First-principles data

- Ir (Fm-3m), interstitial He, another low site, He next to 3 Ir, 1.62 Å from the nearest ideal Ir site: r2SCAN minimum He-Ir distance 1.83 Å